Calculated properties

Q: What does harmonic transition-state theory on optB88-vdW//rev-vdW-DF2 give for the bond-breaking step RuF5* → RuF4* + F* on hydrogen-precovered ruthenium (0001), 11.8 H nm⁻² (1.02 nm² cell) (remark: the same calculation in rev-vdW-DF2 missed its lab check on clean surfaces' barriers; may be too fast, as any rise to the separated fragments isn't counted)?
A: The log10 of the forward rate constant in s⁻¹ (200 °C) is 10.0, the log10 of the forward rate constant in s⁻¹ (300 °C) is 10.6, the log10 of the forward rate constant in s⁻¹ (400 °C) is 11.1 and the log10 of the reaction probability per collision from the gas (300 °C, if the layer doesn't block it) is 0.0.

Q: What does harmonic transition-state theory on r2SCAN+rVV10//rev-vdW-DF2 give for the reaction Rh(cyclo[CH2CHCHCHCHCH])(MeCp)* → Rh(MeCp)* + cyclo[CH2CHCHCHCHCH]* on Rh(111) (remark: the same calculation in rev-vdW-DF2 missed its lab check on barriers; an adsorbate's ring lies on the surface, and has nearly left its metal; the barrier may be too low, as DFT didn't follow the whole path; the barrier may be far too high, as the path may not begin at the reactant's lowest pose; the slab's lower magnetic state isn't used)?
A: The log10 of the forward rate constant in s⁻¹ (200 °C) is 6.1, the log10 of the forward rate constant in s⁻¹ (300 °C) is 7.3 and the log10 of the forward rate constant in s⁻¹ (400 °C) is 8.2.

Task: estimate the harmonic transition-state theory on r2SCAN+rVV10//rev-vdW-DF2 result for the reaction Mo(CH2CHCH2)Cp(CO)2* → Mo(CH2CHCH2)(CO)2* + (Cp)* on Mo(110) precovered with 11.4 O per nm² (A = 1.75 nm²) (remark: the same calculation in rev-vdW-DF2 missed its lab check on clean surfaces' barriers; the layer rearranges into a higher form than its reference, and a lower one may exist; the layer has a lower arrangement that the search missed; a lower path may have been missed; only an estimate, as no saddle converged; may be too fast, as any rise to the separated fragments isn't counted; DFT didn't follow the whole path).
Answer: log10 of the forward rate constant in s⁻¹ (200 °C) -19.6, log10 of the forward rate constant in s⁻¹ (300 °C) -13.4 and log10 of the forward rate constant in s⁻¹ (400 °C) -9.0

Task: estimate the harmonic transition-state theory on rev-vdW-DF2 result for the reaction Ir(MeCp)(chd)* → Ir(cyclo[C(CH2)CHCHCHCH])(chd)* + H* on Ir(211) precovered with 1.6 (MeCp) per nm² (1.82 nm² cell, chd: 1,3-cyclohexadiene) (remark: this method missed its lab check on clean surfaces' barriers; an adsorbate's ring lies on the surface, and has nearly left its metal; may be too fast, as any rise to the separated fragments isn't counted).
Answer: log10 of the forward rate constant in s⁻¹ (200 °C) 5.1, log10 of the forward rate constant in s⁻¹ (300 °C) 6.7 and log10 of the forward rate constant in s⁻¹ (400 °C) 7.8